DFT results

formula; space group; case; functional; workfunction [eV]
TiSi; -; thin (100)-oriented layer, ~10 Å thick, outermost Si replaced by V; DFT (LDA); 4.05
NbTa2C3; C2/m, No. 12; (100) surface plane, 6.7 Å thick film; DFT-PBE; 3.28
Al5Mo; P6322, No. 182; (10-10) surface plane, 4.3 Å thick film; DFT-r2SCAN; 4.48
FeSi-type AlPt; -; (001) surface plane, 9.7 Å thick film; DFT-PBE; 4.55